Simulation summary

compacted amorphous SiO2, one CO molecule, saddle-point configuration at one amorphous cell's Si8O8 ring bottleneck, nearest atom 1.67 Å from the center in the gas-free matrix, minimum penetrant–matrix distance C–O 2.42 Å by r2SCAN+rVV10 (remark: the glass is a bond-switching model) => net molecular charge (Bader) -0.05 e, bond distance within the molecule 1.143 Å, largest atomic displacement u_max (glass atoms only) 1.00 Å, glass strain energy 0.75 eV, residual strain energy after gas removal 0.08 eV
single Cu adatom on bare rutile TiO2(110), no reaction with the surface by GGA-PBEsol (remark: the same calculation in r2SCAN+rVV10 missed its lab check; depends on the slab's thickness) => adatom adsorption energy vs. free atom, sign chosen so that positive means bound 2.15 eV
bare monoclinic HfO2(-111), Zr atom (bonded to 4 Cl, and to 2 O of the surface) of intact adsorbed ZrCl4, coverage 0.76 per nm² by HSE06 ΔSCF on r2SCAN+rVV10 geometries (remark: not checked against measurements; partly dissociated, with a bond stretched by over 18%; less sure for a transition metal in a compound) => XPS chemical shift of Zr 3d5/2 vs. Zr bonded to 4 Cl in ZrCl4(g) -1.77 eV
an adlayer of atomic H on Ni-terminated δ-Ni2Si(100) (axes b < a < c), 1.05 nm² cell by rev-vdW-DF2 (remark: not checked against measurements; the surface itself rearranges; at best metastable in rev-vdW-DF2) => mean energy of formation per adsorbate from H2(g) at 23.9 per nm² 0.12 eV